Cu2HgSiS3Se in Cm by DFT-PBEsol (remark: without LO-TO splitting) → highest optical phonon frequency at Γ 487 cm⁻¹
tetragonal ZrInAl2 in I-4m2 by DFT-PBEsol (remark: without LO-TO splitting) → highest optical phonon frequency at Γ 310 cm⁻¹
monoclinic TiMo2NbC4 in C2/m by PET-OMAD-S (machine-learned potential) (remark: without LO-TO splitting) → highest optical phonon frequency at Γ 722 cm⁻¹
tetragonal FeCo2Ni2 in I4mm by DFT-r2SCAN (remark: without LO-TO splitting) → highest optical phonon frequency at Γ 302 cm⁻¹